Simulation summary

Hf4Zr2S3 (P-1, #2) by PET-MAD-S 1.6 (machine-learned potential) -> energy of formation -1.21 eV per atom